Compound & Case & Functional & Remark & log10 of the reverse rate coefficient in s⁻¹ per surface site at 300 °C, for unit coverages of the reacting species \\
\hline
CH$_{3}$CH$_{2}$I* dissociation to CH$_{2}$CH$_{2}$I* + H* on C$_{2}$H$_{5}$/Ru(0001) with 4.9 C$_{2}$H$_{5}$ species/nm² & surface cell area 1.02 nm² & harmonic transition-state theory on r2SCAN+rVV10//rev-vdW-DF2 & the same calculation in rev-vdW-DF2 missed its lab check on clean surfaces' barriers; an adsorbed state may be short-lived; the layer has a lower arrangement that the search missed; the barrier may be too high, as the path starts above the reactants' lowest state; the search may have missed a lower arrangement of the layer & 6.9 \\
the reaction N2H4* → NH2NH* + H* on Ir(111) precovered with 2.9 CH2CHCH2 per nm² & 1.03 nm² cell & harmonic transition-state theory on rev-vdW-DF2 & this method missed its lab check on clean surfaces' barriers; the layer rearranges into a higher form than its reference, and a lower one may exist & 4.3 \\
TiSi$_{2}$(111) surface reaction Si$_{3}$H$_{8}$* → SiH$_{3}$SiH$_{2}$SiH$_{2}$* + H* (C54 structure, Si-terminated slab, 5.9 at./nm² of preadsorbed I) & surface cell area 1.36 nm² & harmonic transition-state theory on optB88-vdW//rev-vdW-DF2 & the same calculation in rev-vdW-DF2 missed its lab check on clean surfaces' barriers; the surface itself rearranges; an adsorbed state may be short-lived; the layer has a lower arrangement that the search missed; the layer rearranges into a higher form than its reference, and a lower one may exist & 5.6 \\
reaction Ni(acac)2* + H* → Ni(acac)* + Hacac* on Ni/Si-terminated NiSi(010) (axes b < a < c) & Hacac: acetylacetone (enol), acac: acetylacetonate & harmonic transition-state theory on optB88-vdW//rev-vdW-DF2 & the same calculation in rev-vdW-DF2 missed its lab check on barriers; the surface itself rearranges; only an estimate, as no saddle converged & 3.6 \\
splitting of surface-bound H$_{2}$O$_{2}$ into 2 surface-bound OH fragments on the (110) face of molybdenum already carrying 3.6 PF$_{3}$ per square nanometer & surface cell area 1.12 nm² & harmonic transition-state theory on optB88-vdW//rev-vdW-DF2 & the same calculation in rev-vdW-DF2 missed its lab check on clean surfaces' barriers; a lower path, on which other bonds change too, may exist; no saddle, as the path falls straight to the products; may be too fast, as any rise to the separated fragments isn't counted; a reactant or product has no intact minimum & -34.9 \\